Computed values

Calculations on Ag₂Br₆Ru (#148) with PBEsol+DMFT yield a maximum long-time d-shell magnetic moment in the paramagnetic phase of 1.610 μ_B and a largest instantaneous d-shell moment m_inst of 2.057 μ_B.